Calculated properties

Q: What does r²SCAN+rVV10 give for the ML MoSSe (S side down)/Hf(0001) interface (remark: the sheet didn't stay whole)?
A: The unrelaxed work of separation is 3.40 J/m², the spacing is 1.74 Å, the work function of the contact is 4.51 eV and the change of vacuum level on adding the sheet is -0.188 eV.

Task: estimate the r²SCAN+rVV10 result for P63/mcm Ti5Si3(10-10) on P21212 Pd7Se4(010).
Answer: work of separation 4.28 J/m², shortest distance across 2.29 Å and contact potential -1.45 eV

Task: estimate the r2SCAN meta-GGA result for a BaRu electrode on a-ZrO₂ (remark: a learned potential made the glass).
Answer: work function of the parted electrode 2.36 eV and unrelaxed work of separation 2.19 J/m²

Q: What does r²SCAN+rVV10 give for Sr₃V₂O₈(0001) [R-3m] grown on CaS(100) [Fm-3m]?
A: The work of separation is 0.569 J/m², the shortest distance across is 2.50 Å and the interface dipole is -1.85 eV.